Computed values

At the PET-OMat-S (machine-learned potential) level, Li3Au (Fm-3m) (remark: without LO-TO splitting) shows a highest Γ-point phonon frequency of 363 cm⁻¹.

At the DFT-PBE level, LaBN₂ (P1̄) (-1.5% biaxial strain in the (010) plane) shows a computed band gap of 2.2 eV.

At the rev-vdW-DF2 level, MoSeTe (P-3m1) (+0.5% biaxial strain in the (0001) plane) shows an a-axis lattice constant of 3.438 Å, a c of 13.58 Å, a density of 7.228 g/cm^3, a ⟨dNN⟩ of 2.611 Å, a shortest Mo–neighbor distance in the first coordination shell of 2.554 Å and a longest center-to-vertex distance in the Mo coordination polyhedron of 2.724 Å.

According to GFN1-xTB (tight binding), NbTi₄N₅ (C2/m) (+2% biaxial strain in the (010) plane) has an E(ε) − E(0) of 9.803 meV atom⁻¹ and an average in-plane normal stress (+ tensile, − compressive) of 8.201 GPa.

At the DFT (LDA) level, Pb₃C₂Ge (P3m1) shows a D(E) averaged from about 0.4 eV below to about 0.4 eV above EF of 0.367 states/eV per atom.

At the TPSS level, PbAg₂GeTe₄ (Ama2) (-1.6% biaxial strain in the (001) plane) shows a computed band gap of 0.4 eV.

According to DFT-PBEsol, Zr₂PbSrO₆ (Pmm2) (on the lattice of CaPbZr2O6) has a ⟨dNN⟩ of 2.120 Å and an average nearest-neighbor distance at the 5-coordinate Sr site of 2.660 Å.

At the DFT-PBE level, Zr₃GeO₈ (Pmmm) (+1% uniaxial strain along [010]) shows a me* of 0.34 m0.

According to DFT-PBE, hexagonal WSi2 (P6222) (-4.5% biaxial strain in the (0001) plane, other dimensions held) has a lowest zone-centre optic mode frequency (negative when imaginary) of 158.8 cm⁻¹.

At the DFT-PBE level, Zr₂PbBaO₆ (Pmm2) (+1.6% uniaxial strain along [001], other dimensions held) shows a computed Eg (direct) of 3.638 eV.

At the DFT-PBEsol level, B₃AlP₄ (P4̄m2) shows a second-order elastic constant C33 of 288.5 GPa, a second-order elastic constant C44 of 112.7 GPa, a Poisson's ratio from the Hill-averaged bulk and shear moduli of 0.200, an estimated Vickers hardness (empirical correlation) of 15.88 GPa, a polycrystalline P-wave velocity of 9.966 km s⁻¹ and a vt (polycrystal) of 6.106 km s⁻¹.

At the DFT-PBEsol level, Cu₄MgS₅ (I4̄) shows a D(E) averaged from about 0.2 eV below to about 0.2 eV above EF of 0.711 states/eV per atom.

At the DFT-PBEsol level, ordered Ba₀.₅Sr₀.₅HfO₃ (Fm3̄m) (-0.8% biaxial strain in the (110) plane) shows an average volume per atom of 14 A^3/atom.

According to LDA (VWN), Y₂La₄O₉ (C2/m) (at 15 GPa) (remark: doubtful) has an orientationally averaged effective hole mass (harmonic average) of 1.533 m0.

At the DFT-PBEsol level, GaSc₂N₃ (P3̄m1) shows an a-axis lattice constant of 3.124 Å, a c of 7.491 Å, a density of 5.288 g/cm^3, a ⟨dNN⟩ of 2.183 Å, a shortest N–neighbor distance in the first coordination shell of 2.156 Å and a longest center-to-vertex distance in the N coordination polyhedron of 2.224 Å.

At the SevenNet-l3i5+D3(BJ) (machine-learned potential) level, ordered PbZr₀.₅Ti₀.₅O₃ (P4mm) (-2% biaxial strain in the (001) plane) shows an E(ε) − E(0) of 4.769 meV atom⁻¹ and an average in-plane normal stress (+ tensile, − compressive) of -2.530 GPa.